Calculated properties

When orthorhombic HfCuGa2 (Cmcm, no. 63) is calculated with PBEsol, the energy of formation is -0.37 eV/atom. When trigonal Sn3Pb3Se5Te (P3m1, no. 156) is calculated with MACE-MPA-0 (machine-learned potential), the energy of formation is -0.48 eV/atom. We ran PET-OMAD-S (machine-learned potential) on trigonal In2AlN2Sb (P3m1, no. 156) and found that its energy of formation is -0.12 eV/atom. We ran r²SCAN on orthorhombic BaCaHgAs2 (Cmc21, no. 36) and found that its energy of formation is -1.10 eV/atom.